LAK on r²SCAN geometries run on indium gallium oxide (amorphous, 1 In per 1 Ga), O atom (bonded to 1 In and 2 Ga; 2.88 Å from the defect) at an O vacancy (charge +2; the missing O was bonded to 1 In and 2 Ga; nearest metals Ga at 1.8 Å, In at 1.9 Å, Ga at 2.9 Å, Ga at 3.2 Å and In at 3.7 Å) (remark: such values missed their lab check; a learned potential made the glass) finished: ¹⁷O QCC (C_Q) = 5.12 MHz
r2SCAN meta-GGA run on C on N's site with added H near the interface of Al2O3 on GaN(0001), 6.1 Å into the GaN from interface 2, the N face, (000-1), of GaN against Al2O3 (remark: one site in one model; the passivant doesn't stay bonded at the defect; not checked against measurements) finished: binding energy with respect to atomic H (positive = exothermic binding), q = +1 → +1 = 2.69 eV
RPBE run on Ru (ruthenium) in P6_3/mmc, No. 194, ordered alloy with Ga substituting for 1 of 16 Ru atoms, charge-neutral Ru15Ga cell with P-6m2 symmetry finished: average lattice constant a (per host unit cell) = 2.739 Å, mean cell parameter c, normalised to the host cell = 4.324 Å
harmonic transition-state theory on rev-vdW-DF2 run on surface reaction Si3H8* → SiH3SiHSiH3* + H* over IrSi(011), Si-terminated, axes b < a < c, with a preadsorbed Cl density of 8.9 per nm², 1.57 nm² surface supercell (remark: this method missed its lab check on clean surfaces' barriers; any barrier to entering the layer is left out) finished: common logarithm of the reaction probability per surface collision from the gas phase at 300 °C, layer blocking not included = -8.7
r²SCAN+rVV10//rev-vdW-DF2 run on SiHCl3 adsorbed on a PtSi(011) slab (axes b < a < c), Si-terminated and precovered with 15.8 Si per nm², 1.58 nm² surface supercell (remark: the same calculation in rev-vdW-DF2 missed its lab check on clean surfaces; the search may have missed a lower arrangement of the layer) finished: adsorbate binding energy (negative = attractive) = -0.44 eV, adsorption energy difference from the bare surface (positive if weaker) = -0.02 eV
r²SCAN+rVV10 run on single Au adatom on bare rutile TiO2(110) (remark: this method missed its lab check on barriers; depends on the slab's thickness) finished: hopping barrier along the easiest diffusion direction = 0.220 eV
TASK run on P on the dangling-bond Si site of N_2O≡Si•, near the Si2N2O-on-Si(001) interface, a-Si2N2O side of interface 2, d = 3.4 Å (remark: one site in one model; shallow levels aren't counted) finished: stable charge q for EV ≤ EF ≤ EC of Si = 0.00 e
LDA on r²SCAN+rVV10 geometries run on Ru(0001)/w-Al0.67Sc0.33N(0001)/Ru(0001) junction in short circuit, 8 cation planes thick, ordered alloy with zigzag chains of the rarer cation, hcp Ru strained to fit the film, abrupt single-domain model, with 1 N added for each outermost cation at its top interface (remark: not checked against measurements; such voltages were far off in lab checks, mostly with the wrong sign) finished: built-in potential difference at zero D field (electron SBH, top minus bottom) = 0.61 V
PBEsol on rescaled r²SCAN geometries run on MoSi2 (molybdenum disilicide) in I4/mmm, No. 139, F at a vacancy trap on the Si sublattice, F coordination: 1 Mo + 4 Si (remark: not checked against measurements) finished: Eb of interstitial F to the vacancy (no ZPE, Eb > 0 for attraction) = 4.25 eV, F–vacancy binding energy (relative to interstitial F, positive for attraction, with r2SCAN ZPE correction) = 4.28 eV
r²SCAN+rVV10 run on α-cristobalite SiO2(101) with a single-silanol density of 4.9 nm⁻², band of the C-H stretch of CH bonded to two C and Hf (10 modes per cell) at the reacting site after the step O-H* + HfCp2Me2 → O-Hf(C5H5)2Me* + CH4, 1.6 nm² supercell (remark: such values missed their lab check in r2SCAN+rVV10; the product may have lower forms) finished: lowest harmonic frequency in the band = 3202 cm-1, max. harmonic freq. in the band = 3240 cm-1
DD-r²SCAN run on 4H-SiC in P63mc, Si on C's site next to interstitial H, on the quasi-cubic site of C, net spin 0 μB at charge +1 and 1 μB at charge 0, in a metastable form at charge 0 (remark: one charge is never the lowest (negative U)) finished: ΔQ (+1/0) = 0.94 amu^½ Å, largest atomic displacement between the +1 and 0 charge states = 0.34 Å
HSE06 hybrid DFT run on wurtzite gallium nitride, Mn-Ge pair (Mn(Ga)–Ge(Ga)), charge 0, spin 5/2, about C1 symmetry, nucleus: Mn with 4 N at 2.06 to 2.11 Å, part of the defect and with the most spin (remark: not checked against measurements) finished: ⁵⁵Mn quadrupole coupling constant CQ = 16.8 MHz, η = 0.14
r²SCAN+rVV10 run on antipolar orthorhombic (Pbca) ZrO2 with Lu on 6.25% of the cation sites and compensating vacancies on 1.56% of the O sites, clamped to the polar phase's (001) plane at 0% biaxial strain, in its own lowest orientation, one quasi-random Zr30Lu2O63 cell finished: effective CN of Lu = 6.4, mean bond distance of Lu to its bonded neighbours = 2.216 Å, effective CN of Zr = 6.8, mean bond distance of Zr to its bonded neighbours = 2.145 Å, effective CN of O = 3.4, mean bond distance of O to its bonded neighbours = 2.147 Å
r2SCAN meta-GGA run on Cu (copper) in Fm-3m, No. 225, decohesion at a (100) layer of calcium atoms substituting for copper, calcium sheet concentration 3.92/nm², equivalent to 1 in every 4 primitive planar cells, neutral supercell, to be split at an interlayer distance of 1.79 Å, Ca in the still intact crystal finished: Bader charge on Ca = 1.18 e, d_min(Ca-Cu) = 2.527 Å, elongation along the sheet normal = 0.45 Å
PBEsol on HSE06 geometries run on C in Fd-3m, As on C's site next to interstitial C, charge 0, spin 1/2, about Cs symmetry, nucleus: C with 3 C at 1.40 to 1.45 Å and 1 As at 1.81 Å, 1.4 Å from the atom with the most spin (remark: its atoms moved far from the named sites) finished: isotropic HFCC for ¹³C = -21.3 MHz, b(¹³C) (where A∥ = a + 2b) = -1.60 MHz, Voronoi atomic spin population ρ = 0.007 electrons
LAK on r²SCAN geometries run on gallium zinc oxide (amorphous, 1 Ga per 5 Zn), Zn atom (bonded to 5 O; to 4 O without the defect; 2.95 Å from the defect) at an O vacancy holding two H (charge +2; as one H on metal and a hydroxyl; the missing O was bonded to 1 Ga and 3 Zn; nearest metals Ga at 1.7 Å, Zn at 2.1 Å, Zn at 2.1 Å, Zn at 2.3 Å and Zn at 3.4 Å) (remark: such values missed their lab check; a learned potential made the glass) finished: ⁶⁷Zn NQCC (C_Q) = 23.0 MHz
RPBE//rev-vdW-DF2 run on loss of one O atom from adsorbed CHCCHCHO to the Rh(100) surface, leaving CHCHCCH* and O* finished: forward barrier Ea,fwd, referenced to the adsorbed reactant = 1.10 eV
r2SCAN meta-GGA run on amorphous Ga-Zn oxide (Ga:Zn = 1:1), Zn atom (bonded to 4 O; 3.70 Å from the defect) at interstitial H (charge +1; as a hydroxyl; nearest metals Zn at 2.3 Å, Zn at 2.3 Å, Ga at 2.4 Å, Zn at 2.5 Å and Ga at 3.0 Å) (remark: such values missed their lab check; a learned potential made the glass) finished: ⁶⁷Zn NQCC (C_Q) = 22.5 MHz, quadrupole asymmetry parameter η = 0.61
r2SCAN meta-GGA run on alpha-alumina, Pt interstitial, M_tot = 1 μ_B at q = +1, M_tot = 0 μ_B at q = 0 (remark: such energies were too low in their lab check) finished: Eem for electron capture at q = +1 (vertical, if radiative) = 2.02 eV, vertical photoionisation energy for electron release from charge state 0 = 5.80 eV, vertical optical emission energy, defect to valence band, charge 0 before capture = 1.35 eV, Franck-Condon photoionization energy for hole release from charge +1 = 5.13 eV
HSE06 hybrid DFT run on wurtzite AlN in P63mc, Re on Al's site, charge -1, spin 5/2, about C3v symmetry, nucleus: N with 4 Al at 1.89 to 1.90 Å, 3.26 Å from the atom with the most spin finished: Np↑ − Np↓ in the atom's PAW sphere = 0.011 electrons
HSE06 hybrid DFT run on β-Ga2O3 in C2/m, N on O's site next to interstitial Ga, charge +1, spin 1/2, on the O site with 3 Ga at a mean 1.87 Å, about Cs symmetry, nucleus: O with 3 Ga at 1.81 to 1.94 Å, 4.41 Å from the atom with the most spin, mean of 4 alike (remark: this charge is never the stable one) finished: isotropic hyperfine parameter a for ¹⁷O = -4.67 MHz, A_dip(¹⁷O) (A∥ = A_iso + 2A_dip) = -0.37 MHz, ¹⁷O CQ = 5.29 MHz, η = 0.38, Voronoi atomic spin population ρ = 0.003 electrons, PAW-sphere s spin population of the atom = 0.001 electrons
RPBE on r²SCAN geometries run on Nb4N3 in I4/mmm, No. 139, Sn diffusing by the vacancy mechanism, Nb-site substitutional–vacancy pair, vacancy also on the Nb site (remark: not checked against measurements; activation energies built on it missed their lab check) finished: migration energy in the (001) plane = 3.48 eV, upper bound on the migration barrier for three-dimensional diffusion = 3.99 eV, maximum saddle-point energy of the dopant-moving jumps, with the lowest dopant–vacancy pair as zero = 1.49 eV
DFT-LDA run on 1L Al2S2Se (α-In2Se3 prototype, bottom→top S-Al-S-Al-Se), relative to polar (tetrahedral site at bottom), AbCaB stacking with both metal sites octahedral and the middle anion centred, own lattice (remark: not checked against measurements) finished: total-energy difference E − E(polar) = 129.67 meV per 5-atom cell
r²SCAN+rVV10 with HSE06 band edges run on orthorhombic antimony selenide in Pnma, No. 62, Ru interstitial, with Δμ_Ru = 0 eV relative to the elemental phase (remark: a lower state may be missing; not checked against measurements) finished: ΔEf(q = +3) with the Fermi energy at the VBM = -1.02 eV, ΔEf(q = +2) with the Fermi energy at the VBM = -0.65 eV, ΔEf(q = 0) with the Fermi energy at the VBM = 1.59 eV, ΔEf(q = -1) with the Fermi energy at the VBM = 2.51 eV, ΔEf(q = -2) with the Fermi energy at the VBM = 3.27 eV, defect formation enthalpy with the Fermi energy at midgap = 0.76 eV